Computed values

Within DFT (r2SCAN), Li5V3O8 [F222] is found to have a density of 3.91 g/cc, an energy relative to competing phases of 52 meV/atom and a cohesive energy of 5.31 eV/atom.
Within DFT (r2SCAN), MgZr2Ru4In [P4/mmm] is found to have a calculated E_gap of 0.00 eV.
Within r²SCAN+U fit to orders, mean field, ε-FeO(OH) [Pmn21] (transition: Néel) is found to have a mean-field Néel temperature T_N from energy mapping of 669 K.
Within DFT (PBE), Ni2Zr3Ta2O13 [Cm] is found to have a largest local moment of 1.32 Bohr magnetons, a Js of 0.05 T, a magnitude of the spin polarization at the Fermi level of 6 % and an energy by which FM order is favored over the best competing order of -27 meV per magnetic atom.
Within a study of an altermagnet's splitting in HSE06 (with r²SCAN's k-mesh correction), CoO [P63/mmc] (remark: from a coarse k-mesh) is found to have a HSE06 mean altermagnetic band splitting of 0.075 eV.
Sb2O3 [Cmc21] was studied in DFT (PBE), where its density equals 4.64 g/cc, its energy relative to competing phases equals 5 meV/atom and its cohesive energy equals 4.23 eV/atom. Measurements on Sb2O3 (phase not stated) find a cohesive energy of 4.14 eV per atom (heats of formation). Measurements on Sb2O3 (valentinite, Pccn) find a density of 5.67 g/cm³ (listed as specific gravity).
orthorhombic CaHfO3 [Pnma] was studied in DFT (PBE), where its density equals 6.81 g/cc, its energy relative to competing phases equals -34 meV/atom and its cohesive energy equals 6.88 eV/atom.
Within DFT (r2SCAN), Nb5N6 [P63/mcm] is found to have a density of 7.45 g/cc, an energy relative to competing phases of -33 meV/atom, a cohesive energy of 6.82 eV/atom and a DOS at the Fermi level of 0.41 per eV per atom.